Computed values

Task: estimate the ωB97X-D3(BJ) result for the pre-reaction complex of the gas-phase protolysis NbBr5 + H2O2 → Nb(OOH)Br4 + HBr (singlet state).
Answer: Nb–Br separation for the bond that undergoes scission in the reaction 2.51 Å, MBO of the Nb–Br bond that breaks in the reaction 1.04, H–O separation for the bond that undergoes scission in the reaction 0.98 Å, MBO of the H–O bond that breaks in the reaction 0.93, Nb-O internuclear distance for the bond formed in going from reactants to products 2.38 Å and Nb-O Mayer bond order (bond formed by the reaction) 0.36